Calculated properties

[GGA-PBE] rubidium tetrachloropalladate (#123), +1.6% equibiaxial strain in (001): lattice strain Δd/d0 of the (001) planes = -1.058 %
[LDA] CSi3 (#156): electronic density of states near the Fermi level (within about 0.2 eV) = 0.165 states/eV per atom